Computed values

## Rh₂CoAl₄ [P4/mmm, #123]
HISS results
density of states N(E) averaged over approximately EF ± 0.4 eV: 0.267 states/eV per atom

## TiCoSi [P31m, #157]
PBEsol results
density of states N(E) averaged over approximately EF ± 0.4 eV: 0.707 states/eV per atom

## Sr₃Au₉Ag₂ [C2/m, #12], gallium substitutional on gold (8-fold site), 1 in every 18 substituted
r2SCAN results
density of states N(E) averaged over approximately EF ± 0.4 eV: 0.300 states/eV per atom

## ScCuIn [P6₃/mmc, #194]
HSE06 results
density of states N(E) averaged over approximately EF ± 0.4 eV: 0.523 states/eV per atom